{"compound": "In3Al2AsSb4", "space_group": "C2, monoclinic", "system": "(1 0 0) face, 19.8 Å film", "method": "mBEEF", "remark": "doubtful: it includes the strain energy of another functional's geometry", "surface energy [J/m²]": 0.72}
{"compound": "TaCuGe", "space_group": "Pnma, orthorhombic", "system": "(0 0 1) face, 3.7 Å film", "method": "DFT-HSE06", "remark": "doubtful: it includes the strain energy of another functional's geometry", "surface energy [J/m²]": 2.00}
{"compound": "NiSi2P3", "space_group": "Imm2, orthorhombic", "system": "(1 0 0) face, 3.5 Å film", "method": "DFT-r2SCAN", "surface energy [J/m²]": 0.84}
{"compound": "SrIrCuO5", "space_group": "C2/c, monoclinic", "system": "(1 1 0) face, 10.1 Å film", "method": "DFT-PBEsol", "remark": "doubtful", "surface energy [J/m²]": 0.55}
{"compound": "Mg2YAu", "space_group": "Cmcm, orthorhombic", "system": "(1 1 0) face, 12.1 Å film", "method": "optB86b-vdW", "remark": "doubtful: it includes the strain energy of another functional's geometry", "surface energy [J/m²]": 1.22}
{"compound": "CaY3Zr2N6", "space_group": "C2/m, monoclinic", "system": "(1 0 0) face, 21.3 Å film", "method": "r2SCAN+rVV10+SOC", "remark": "doubtful: it includes the strain energy of another functional's geometry", "surface energy [J/m²]": 1.56}
{"compound": "HfAu2Zn", "space_group": "Fm-3m, cubic", "system": "(1 1 0) face, 6.9 Å film", "method": "r2SCAN+SOC", "surface energy [J/m²]": 1.44}
{"compound": "Cu2SnTe3", "space_group": "Imm2, orthorhombic", "system": "(1 0 0) face, 4.3 Å film", "method": "DFT (LDA)", "remark": "doubtful: it includes the strain energy of another functional's geometry", "surface energy [J/m²]": 0.42}
{"compound": "V5Cu", "space_group": "Cmmm, orthorhombic", "system": "(0 1 0) face, 18.0 Å film", "method": "HISS", "remark": "doubtful: it includes the strain energy of another functional's geometry", "surface energy [J/m²]": 3.29}
{"compound": "MoFe2Pt3", "space_group": "P4/mmm", "system": "(110) surface, 3.8 Å film", "method": "DFT-PBEsol", "surface energy [J/m²]": 2.55}
{"compound": "PdAuAg4", "space_group": "C2/m", "system": "(010) surface, 4.1 Å film", "method": "DFT-r2SCAN", "surface energy [J/m²]": 1.16}
{"compound": "Hg3SSe2", "space_group": "Cmc21, orthorhombic", "system": "(1 0 0) face, 19.2 Å film", "method": "DFT-PBEsol", "surface energy [J/m²]": 0.18}
{"compound": "Al4AsSb3", "space_group": "P3m1", "system": "(11-20) surface, 10.6 Å film", "method": "PBEsol+D3(BJ)", "remark": "doubtful: it includes the strain energy of another functional's geometry", "surface energy [J/m²]": 0.79}
{"compound": "BaPd2Sn2", "space_group": "P4/nmm", "system": "(100) surface, 4.7 Å film", "method": "DFT-r2SCAN", "surface energy [J/m²]": 0.73}
{"compound": "SrNi2ZnF8", "space_group": "Cmmm", "system": "(010) surface, 10.5 Å film", "method": "DFT-HSE06", "surface energy [J/m²]": 0.37}
{"compound": "LaTiAlGe2", "space_group": "I-4m2, tetragonal", "system": "(1 0 0) face, 4.1 Å film", "method": "PET-OMat-S (machine-learned potential)", "surface energy [J/m²]": 1.20}
{"compound": "HfZrCuSi4", "space_group": "Cmcm", "system": "(001) surface, 3.7 Å film", "method": "DFT-r2SCAN", "surface energy [J/m²]": 1.59}
{"compound": "HfCu2", "space_group": "I4/mmm, tetragonal", "system": "(1 1 0) face, 6.9 Å film", "method": "PET-OMat-S (machine-learned potential)", "surface energy [J/m²]": 1.50}
{"compound": "TiNb2Cu", "space_group": "P4mm", "system": "(110) surface, 6.9 Å film", "method": "DFT-r2SCAN", "surface energy [J/m²]": 2.10}
{"compound": "FrTl2Cl3", "space_group": "I4/mmm, tetragonal", "system": "(1 0 0) face, 4.7 Å film", "method": "mBEEF", "remark": "doubtful: it includes the strain energy of another functional's geometry", "surface energy [J/m²]": 0.14}
{"compound": "Sr2MgSb2", "space_group": "Cmc21, orthorhombic", "system": "(1 0 0) face, 7.1 Å film", "method": "SCAN+rVV10", "remark": "doubtful: it includes the strain energy of another functional's geometry", "surface energy [J/m²]": 0.90}
{"compound": "SrMg2Ag", "space_group": "Cmcm, orthorhombic", "system": "(0 0 1) face, 4.2 Å film", "method": "PET-OMAD-S (machine-learned potential)", "surface energy [J/m²]": 0.72}
{"compound": "ZrTa2Al4", "space_group": "I4/mmm", "system": "(101) surface, 8.4 Å film", "method": "PET-OMat-S (machine-learned potential)", "surface energy [J/m²]": 1.85}
{"compound": "Y6AlTe2", "space_group": "P-62m, hexagonal", "system": "(10-10) face, 21.3 Å film", "method": "HISS", "remark": "doubtful: it includes the strain energy of another functional's geometry", "surface energy [J/m²]": 0.63}
{"compound": "SrAg2Al2", "space_group": "P4/nmm", "system": "(110) surface, 4.4 Å film", "method": "r2SCAN+SOC", "remark": "doubtful: it includes the strain energy of another functional's geometry", "surface energy [J/m²]": 0.90}
{"compound": "Zr2Ni2GaSb", "space_group": "I-42d, tetragonal", "system": "(1 1 0) face, 8.4 Å film", "method": "MACE-MPA-0 (machine-learned potential)", "surface energy [J/m²]": 1.53}
{"compound": "SrInClBr2", "space_group": "P21/m, monoclinic", "system": "(0 1 0) face, 9.4 Å film", "method": "DFT-HSE06", "surface energy [J/m²]": 0.16}
{"compound": "ScPdIn2", "space_group": "C2/m, monoclinic", "system": "(1 1 0) face, 11.2 Å film", "method": "HSE12", "remark": "doubtful: it includes the strain energy of another functional's geometry", "surface energy [J/m²]": 1.11}
{"compound": "BeZn3Se4", "space_group": "I-42m, tetragonal", "system": "(1 0 0) face, 5.5 Å film", "method": "WC", "remark": "doubtful: it includes the strain energy of another functional's geometry", "surface energy [J/m²]": 1.22}
{"compound": "La3Pd", "space_group": "Pnma, orthorhombic", "system": "(1 0 0) face, 10.8 Å film", "method": "DFT-HSE06", "remark": "doubtful: it includes the strain energy of another functional's geometry", "surface energy [J/m²]": 0.86}
{"compound": "BaBiS2F", "space_group": "P4/nmm", "system": "(100) surface, 10.3 Å film", "method": "DFT-HSE06", "surface energy [J/m²]": 0.50}
{"compound": "Ga5PAs3Sb", "space_group": "Imm2, orthorhombic", "system": "(0 1 0) face, 4.0 Å film", "method": "SCAN+rVV10", "remark": "doubtful: it includes the strain energy of another functional's geometry", "surface energy [J/m²]": 0.65}